Calculated properties

Task: estimate the r2SCAN result for Rh₅Sc₄Y [P4/mmm].
Answer: ħω_p (intraband, unscreened) 4.54 eV, minimum principal-axis bare plasma energy ħω_p,min 4.45 eV, lowest plasmon excitation energy 10.97 eV, plasmonic quality factor −ε_1/ε_2 at 633 nm 0.42, solar absorptance of an opaque sample 41 % and daylight transmission at 10 nm thickness 44 %

Task: estimate the r2SCAN result for AuPtRhSc [Pmmm].
Answer: ħω_p (intraband, unscreened) 4.32 eV, minimum principal-axis bare plasma energy ħω_p,min 4.11 eV, lowest plasmon excitation energy 11.25 eV, solar absorptance of an opaque sample 43 %, daylight transmission at 10 nm thickness 11 % and hyperbolic spectral bandwidth Δ(ħω) 0.00 eV